Computed values

Within DD-PBE0 on HSE06 geometries, Si_Hf–La_Hf in m-HfO2 (charge 0, spin 1/2, about C1 symmetry, nucleus: Hf with 7 O at 2.04 to 2.23 Å, 2.17 Å from the atom with the most spin) (remark: a lower, rearranged state exists) is found to have an integrated spin magnetization in the atom's Voronoi volume of -0.005 electrons.
Within PBEsol on HSE06 geometries, a substitutional vanadium impurity at the silicon site in 4H-SiC (4H polytype, charge -1, spin 1, on the quasi-cubic site of Si, about C3v symmetry, nucleus: Si with 4 C at 1.85 to 1.91 Å, 3.14 Å from the atom with the most spin, mean of 3 alike) is found to have an integrated spin magnetization in the atom's Voronoi volume of 0.011 electrons.